Compound	Case	Functional	Remark	Segregation energy E_seg referenced to the lowest-energy site in bulk NiAl (negative = favorable) [eV]
O interstitial at the asymmetric Σ75 (3 -4 0)/(2 -11 10) GB (θ = 52.2°) in CsCl-structured NiAl	141 sites prescreened with a machine-learned potential, this one at rank 3 from the most stable, 0.81 solute atoms per square nanometre	PBEsol	not checked against measurements; may depend on the cell's size	-1.89